## ScAsF8 [Pnma, #62]
r²SCAN+rVV10 results
net magnetic moment: 0.0 μB/atom